Calculated properties

Task: estimate the HSE06 result for K<sub>2</sub>SrPb<sub>2</sub>Se<sub>4</sub> (space group C2/m).
Answer: formation energy -1.14 eV per atom

Q: What does PBEsol give for RbK2TeF (space group P4/mmm)?
A: The lowest optical phonon at the zone centre (negative if imaginary) is 58.74 cm⁻¹.

Q: What does PET-OMAD-S (machine-learned potential) give for Mo<sub>6</sub>AlGe (space group Pm-3)?
A: The volume is 14.8 Å³ per atom.

Task: estimate the r2SCAN result for AlIn<sub>2</sub>P<sub>3</sub> (space group P6<sub>3</sub>22).
Answer: density of states within about 0.4 eV of the Fermi level 0.302 states/eV per atom and highest zone-centre vibration of the computed cell 313.0 cm⁻¹

Q: What does PBEsol give for Cs<sub>5</sub>CuO<sub>2</sub>Te (space group P4/mmm)?
A: The computed smallest direct gap is 0.773 eV.

Q: What does r²SCAN+rVV10 give for MnReGa<sub>2</sub>Si<sub>2</sub> (space group Imma)?
A: The computed band gap is 0.63 eV.

Task: estimate the HSE06 result for Hf<sub>5</sub>Mo (space group Cmmm) (cell parameters taken from Ta<sub>5</sub>Mo) (remark: without LO-TO splitting).
Answer: highest zone-center phonon 224 cm⁻¹

Task: estimate the B3LYP+SOC result for BePbZn<sub>2</sub>S<sub>4</sub> (space group I-42m) (remark: without LO-TO splitting).
Answer: highest zone-center phonon 460 cm⁻¹

Task: estimate the PBEsol result for ordered In<sub>0.5</sub>Ga<sub>0.5</sub>N (space group R3m) (+1% equibiaxial strain in (0001)).
Answer: volume 13.6 Å³ per atom

Q: What does rSCAN give for CaWF<sub>6</sub> (space group Fm-3m)?
A: The formation energy is -3.08 eV per atom.

Task: estimate the LDA+SOC result for full-Heusler Co<sub>2</sub>MnGa (uniaxial [110] strain of +1.6%).
Answer: density of states within about 0.2 eV of the Fermi level 0.603 states/eV per atom, largest spin moment on one atom 2.599 μB and largest orbital moment on one atom, in size 0.018 μB
Experimentally, unstrained Co2MnGa (L21, Fm-3m) has an ordered moment of 3 μB (for Mn).

Task: estimate the r2SCAN result for Ba<sub>3</sub>Sc<sub>4</sub>O<sub>9</sub> (space group R3) (cell parameters taken from Ba<sub>3</sub>Lu<sub>4</sub>O<sub>9</sub>).
Answer: lowest optical phonon at the zone centre (negative if imaginary) 34.64 cm⁻¹, mean electronic relative permittivity 4.239, long-wavelength refractive index (mean over directions) 2.059 and birefringence (extraordinary less ordinary index) 0.056

Task: estimate the r2SCAN result for TaAu<sub>4</sub> (space group I4/mmm).
Answer: density of states within about 0.4 eV of the Fermi level 0.421 states/eV per atom

Q: What does HSE06 give for Zr<sub>4</sub>InB<sub>2</sub>Se (space group P-6m2)?
A: The density of states within about 0.2 eV of the Fermi level is 0.366 states/eV per atom.

Q: What does r2SCAN give for Sc<sub>2</sub>SeP (space group R3m)?
A: The resistivity times mean free path, ρλ (in the basal plane) is 13.89 10⁻¹⁶ Ω m² and the resistivity times mean free path, ρλ (along c) is 85.77 10⁻¹⁶ Ω m².

Task: estimate the M06-SX result for Hg2MnZnS2Se2 (space group P1) (+3% biaxial strain in the (001) plane).
Answer: computed band gap 1.36 eV

Q: What does r²SCAN+SOC give for RbZn4P2Bi (space group R-3m)?
A: The density of states within about 0.2 eV of the Fermi level is 0.142 states/eV per atom.

Q: What does r2SCAN give for Ti2InN (space group C2/m)?
A: The volume is 14.4 Å³ per atom.

Q: What does r2SCAN give for ordered InP<sub>0.8</sub>As<sub>0.2</sub> (space group Imm2)?
A: The density is 4.887 g/cm³, the mean distance to the nearest neighbour is 2.564 Å, the lattice constant a is 4.205 Å, the lattice constant b is 21.02 Å, the lattice constant c is 5.941 Å and the mean distance from the In site to its 4 nearest neighbours is 2.575 Å.

Task: estimate the r²SCAN+rVV10 result for CdPtSn<sub>2</sub>O<sub>6</sub> (space group Cmmm) (1.5 GPa).
Answer: density of states within about 0.2 eV of the Fermi level 0.062 states/eV per atom

Task: estimate the r²SCAN+rVV10 result for Ge2Bi2O5 (space group P-3m1).
Answer: density 7.878 g/cm³, mean distance to the nearest neighbour 2.325 Å, lattice constant a 3.524 Å, lattice constant c 12.60 Å and mean distance from the O site to its first shell of neighbours 2.412 Å

Task: estimate the r²SCAN+D3(BJ)-ATM result for YTiNbIr<sub>2</sub> (space group I-4m2).
Answer: volume 19.7 Å³ per atom

Task: estimate the r2SCAN result for ScSbSe (space group I4/mmm) (cell parameters taken from ScAsSe) (remark: without LO-TO splitting).
Answer: highest zone-center phonon 237 cm⁻¹

Q: What does LDA give for CdZn<sub>4</sub>SSe<sub>4</sub> (space group I-4m2) (remark: doubtful: the result may owe much to the strain of another method's geometry)?
A: The computed band gap is 0.86 eV.